formula, symmetry, system, functional, formation energy [eV]
Al3 Co1 Rh1 Ru1, Amm2, "neutral Rh monovacancy, 24-atom cell, from the pure elements", PET-MAD-S 1.6 (machine-learned potential), 2.61
BiSbTe3, -, "neutral Te-on-Bi antisite in a sheet, 35-atom cell, from the pure elements", PET-OMat-S+D3(BJ) (machine-learned potential), 1.00